Formula  Symmetry  Functional  EPC constant λ
CuTe  P-3m1  linear response in PBEsol  0.46